First-principles data

Compound & Symmetry & Case & Method & Remark & Result \\
\hline
ordered Hf0.5Zr0.5O2 & Pc & Mg replacing Hf, net magnetization 1 μB (q = +1), 0 μB (q = 0), metastable geometry for q = 0 & HSE06 & the same atoms are lower as another defect; from an extrapolated curve; such barriers missed their lab check, and real ones can be far lower & Marcus electron-capture barrier, q = +1 2.12 eV \\
gas-phase dissociation AlF3(SMe2) → AlF3 + Me2S & - & - & ωB97M-V//ωB97X-D3(BJ) & not checked against measurements & bond dissociation energy D_0 1.27 eV \\
Cu3SbS4 & Pmn21 & structure relaxed with r2SCAN, axes chosen so that a > b > c & LAK & its Fermi surface is small, so slight doping could change this greatly; it has a gap, or nearly one, in some functional, so may be no metal & G/A (ballistic) across (111) 0.00170 ×10¹⁵ S/m² \\
amorphous phase of In-Ga-Zn-O with 1:3:6 cation stoichiometry & - & O atom (neighbours Ga at 1.82 Å (which has 4 O), Ga at 1.86 Å (3 O), Zn at 1.99 Å (4 O); 2.97 Å from the defect) at an O vacancy holding one H (charge 0; as H on metal; the missing O was bonded to 1 In, 2 Ga and 1 Zn; nearest metals Ga at 1.7 Å, Ga at 1.9 Å, Zn at 1.9 Å, In at 2.6 Å and Ga at 3.2 Å) & r²SCAN & a learned potential made the glass; this form is never the stable one in HSE06 & atomic s spin population ρ_s in the PAW sphere 0.005 electrons; p-projected spin density integrated over the atomic PAW sphere 0.072 electrons \\
an adatom of Cl on free-standing monolayer 1T-ZrSe2 & - & - & HSE06 & depends on the cell's size; not checked against measurements & binding energy of the free neutral atom to the sheet (positive if bound) 1.03 eV \\
cyclo[CH2CH2CH2CHCH]* → cyclo[CH2CH2CHCHCH]* + H* on Ni-terminated δ-Ni2Si(100) (axes b < a < c) & - & - & optB88-vdW//rev-vdW-DF2 & not checked against measurements & reaction energy relative to isolated adsorbed species, without coadsorbate interactions 0.47 eV \\
Si-precovered Rh(111) slab (15.9 Si atoms/nm²) with adsorbed Rh(acac)2 & - & 1.57 nm² cell, acac: acetylacetonate & rev-vdW-DF2 & this method missed its lab check on clean surfaces; it binds differently on the clean surface & adsorption energy penalty vs. the clean surface (positive = weaker binding) -0.66 eV \\
removal of one chlorine atom from an isolated Si2Cl6 molecule to leave Si(SiCl3)Cl2 & - & - & B2GP-PLYP-D3(BJ)//ωB97X-D3(BJ) & not checked against measurements & bond dissociation energy D_0 4.53 eV \\